Computed values

crystal; symmetry; system; functional; remark; result
trigonal WNbSeTe3; P3m1; -; SCAN+rVV10; -; electronic density of states near the Fermi level (within about 0.4 eV) 0.505 states/eV per atom
cubic tin ditelluride; Pa-3; starting from the Pbca phase; TASK; doubtful; electronic density of states near the Fermi level (within about 0.4 eV) 0.486 states/eV per atom
rhombohedral ScHf2Fe9; R-3m; under uniaxial strain of -1.5% in the [0001] direction; vdW-DF2; -; "electronic density of states near the Fermi level (within about 0.4 eV) 1.161 states/eV per atom; spin polarisation near the Fermi level -12.37 %; highest spin magnetic moment among all atomic sites 1.627 Bohr magnetons"
tetragonal LaCu4Sn2; I4/mcm; -; vdW-DF3-opt1; -; electronic density of states near the Fermi level (within about 0.4 eV) 0.288 states/eV per atom
rhombohedral MgScAu4Zn2; R-3m; ordered R-3m structure with 50% unlike-atom pairs; DFT-r2SCAN; -; "electronic density of states near the Fermi level (within about 0.4 eV) 0.355 states/eV per atom; energy difference ΔE with respect to the R-3m arrangement having 100% dissimilar-atom pairs 15.96 meV per atom"
monoclinic Sc6GeTe3Se2; C2/m; fixed Y6GeTe3Se2 cell; DFT-r2SCAN; -; "electronic density of states near the Fermi level (within about 0.4 eV) 0.634 states/eV per atom; polycrystalline shear modulus in the Voigt-Reuss-Hill approximation 27.27 GPa; E_VRH 64.07 GPa; Voigt-Reuss-Hill Poisson ratio ν_VRH 0.175; polycrystalline longitudinal sound velocity 3.908 km/s; transverse wave speed c_T in a polycrystalline solid 2.453 km/s"
V2MoO8; C2/m; at 2 GPa; DFT-PBEsol; -; electronic density of states near the Fermi level (within about 0.4 eV) 0.159 states/eV per atom
orthorhombic In5AlP3Sb3; Amm2; fixed In5AlAs3Sb3 cell; DFT-HSE06; doubtful: a control may not isolate what it is meant to, or may not be quite as described; electronic density of states near the Fermi level (within about 0.4 eV) 0.316 states/eV per atom
hexagonal HfZr5Se6; P-62m; -; HISS+SOC; -; electronic density of states near the Fermi level (within about 0.4 eV) 0.264 states/eV per atom
tetragonal YGe3; I4/mmm; -; optB88-vdW; -; electronic density of states near the Fermi level (within about 0.4 eV) 0.423 states/eV per atom
tetragonal cerium disilicide; I41/amd; -; MS-B86bl; doubtful: the result may have an error that comes from the set-up or the analysis; electronic density of states near the Fermi level (within about 0.4 eV) 1.648 states/eV per atom
Co3AuIn5Sn3; Cm; -; DFT-HSE06; -; electronic density of states near the Fermi level (within about 0.4 eV) 0.431 states/eV per atom